r2SCAN+rVV10 run on bare Ge(100), with buckled dimers (p(2×2)), reaction Ta(NMe2)5 → Ta(NMe2)4* + NMe2* (dissociative adsorption), 1.28 nm² cell finished: transition-state interatomic distance of the Ta–Ge bond made in the reaction = 3.06 Å, transition-state interatomic distance of the N–Ge bond made in the reaction = 3.02 Å, transition-state interatomic distance of the Ta–N bond broken in the reaction = 2.17 Å, lower limit of the transition-state imaginary frequency = 80 cm⁻¹